{"formula": "MnSbTe", "sg": "P3m1, no. 156", "xc": "r2SCAN+rVV10", "net spin moment [μ_B/atom]": 0.96}
{"formula": "Pd-Au-In compound Pd15AuIn4", "sg": "P4/mmm, no. 123", "xc": "DFT-LDA", "density of states within about 0.4 eV of the Fermi energy [states/eV per atom]": 0.824}
{"formula": "Ni-Ti compound NiTi", "sg": "Pnma, no. 62", "case": "(001) face, d_slab = 10.1 Å", "xc": "HSEsol", "density of states within about 0.2 eV of the Fermi energy [states/eV per atom]": 0.629}
{"formula": "Fe-Co-Pd compound Fe6Co5Pd", "sg": "P-3m1, no. 164", "case": "substitutional iridium on the cobalt site (site 3 of 3), on 1 of 15 sublattice sites", "xc": "DFT (PBEsol)", "unit-cell edge length a [Å]": 4.021, "lattice parameter c [Å]": 9.918, "mean distance between the dopant and its 8 nearest neighbours [Å]": 2.511, "relative variation of the volume per atom [%]": 1.113}
{"formula": "Cd3S2Te", "sg": "Imm2, no. 44", "xc": "Stillinger-Weber (force field)", "volume [Å³/atom]": 27.6}
{"formula": "cadmium mercury zinc telluride CdHg3ZnTe5", "sg": "R3m, no. 160", "xc": "CAM-B3LYP", "computed maximum bandgap in the neighbourhood of the Fermi energy [eV]": 2.545, "computed HOMO-LUMO energy gap ΔEHL [eV]": 2.545}
{"formula": "Ca2Nb2O7", "sg": "Fd-3m", "case": "K substituting for Nb, 1 in 8", "xc": "r2SCAN meta-GGA", "total magnetic moment per cell [μ_B]": 4, "maximum spin magnetic moment on a single atom [μ_B]": 0.549}
{"formula": "InGaPAs", "sg": "Pmm2", "case": "(010) surface, 6.1 Å film", "xc": "r2SCAN meta-GGA", "computed VBM–CBM gap [eV]": 0.32}
{"formula": "tetragonal yttrium dicarbide", "case": "(001) face, d_slab = 15.4 Å", "xc": "MS0", "work function [eV]": 4.07}
{"formula": "In2GaP2Sb", "sg": "I-4m2, no. 119", "xc": "DFT-LDA", "remark": "doubtful: it includes the strain energy of another functional's geometry", "enthalpy of formation [eV/atom]": -0.15}
{"formula": "LaTaN2O", "sg": "Pmc21, no. 26", "case": "(010) face, d_slab = 11.3 Å", "xc": "optB88-vdW", "computed VBM–CBM gap [eV]": 1.36, "expt.": "bulk LaTaN2O (phase not stated): optical gap = 2.0 eV (powder, diffuse reflectance onset)"}
{"formula": "gallium aluminum phosphide Ga4Al3P7", "sg": "Imm2, no. 44", "xc": "DFT (PBEsol)", "computed maximum bandgap in the neighbourhood of the Fermi energy [eV]": 1.477, "computed HOMO-LUMO energy gap ΔEHL [eV]": 1.477}
{"formula": "Li2TlAsS4", "sg": "I-42m, no. 121", "xc": "HSE06 hybrid DFT", "enthalpy of formation [eV/atom]": -0.73}
{"formula": "Pt-Au-Ga compound PtAuGa2", "case": "(110)-oriented slab, approximately 9 Å thick, indexed in the ordered unit cell, with Zn on the outermost Ga sites", "xc": "DFT (PBEsol)", "remark": "doubtful", "density of states within about 0.2 eV of the Fermi energy [states/eV per atom]": 0.266}
{"formula": "ordered Sn0.1Si0.9", "sg": "Cm, no. 8", "case": "substitutional phosphorus on the silicon site (site 1 of 5), on 1 of 27 sublattice sites", "xc": "SevenNet-0 (machine-learned potential)", "substitutional energy [eV]": -0.24}
{"formula": "ordered InAs0.875Sb0.125", "sg": "R3, no. 146", "case": "substitutional selenium on the arsenic site (site 2 of 3), on 1 of 14 sublattice sites", "xc": "r2SCAN meta-GGA", "substitutional energy [eV]": -0.18}